First-principles data

## SnSiGe₂ in I4̄2d, neutral vacancy on the Si sublattice, under -3% of biaxial strain in the (001) plane, 32-atom cell
DFT-PBEsol results
average displacement of first-nearest-neighbor atoms away from the defect site: -0.493 Å
maximum host-atom displacement Δr_max: 0.497 Å